Simulation summary

Mo3Ru [Pm-3n] was studied in r2SCAN, where its E_form equals 0.1 eV atom⁻¹.
Within r2SCAN, CrMn2P3Sr2 [No. 156] is found to have an E_form of -0.9 eV atom⁻¹.